{"formula": "silicon dangling bond with two O back-bonds and one Si back-bond near the SiO2/Si(001) interface (model no. 2)", "case": "0.9 Å into the amorphous SiO2 from interface 1, total charge 0, reaction: Si-H + HCl → Si-Cl + H2", "xc": "r2SCAN", "remark": "one path at one site in one model; not checked against measurements", "activation barrier in the forward direction [eV]": 1.44, "reverse reaction barrier [eV]": 1.39, "EFS − EIS [eV]": 0.05}
{"formula": "oxygen vacancy near the a-SiO2/a-InGaZnO4 interface (model 2)", "case": "5.3 Å into the amorphous SiO2 from interface 2, total charge 0, reaction: Si-Si + H2 → Si-H + H-Si", "xc": "r2SCAN", "remark": "one path at one site in one model; may include a change elsewhere in the stack; not checked against measurements", "activation barrier in the forward direction [eV]": 1.54, "reverse reaction barrier [eV]": 3.52, "EFS − EIS [eV]": -1.97}
{"formula": "a Si dangling bond (backed by two C and one N) near the interface of nitrided SiO2 on 4H-SiC(11-20)", "case": "0.6 Å into the 4H-SiC from interface 1, total charge +1, reaction: Si-H + H in a bond of the channel → bare Si + H2", "xc": "HISS", "remark": "one path at one site in one model; the bonds that change differ from those named; the same calculation in HSE06 missed its lab check", "activation barrier in the forward direction [eV]": 0.93, "reverse reaction barrier [eV]": 1.08, "EFS − EIS [eV]": -0.15}
{"formula": "a regular Si-O bond near the interface of SiO2 on Si0.75Ge0.25(001) strained to Si", "case": "0.8 Å into the amorphous SiO2 from interface 1, total charge 0, reaction: Si-O + H2 → Si-H + H-O", "xc": "r2SCAN", "remark": "one path at one site in one model; not checked against measurements", "activation barrier in the forward direction [eV]": 3.07, "reverse reaction barrier [eV]": 0.68, "EFS − EIS [eV]": 2.38}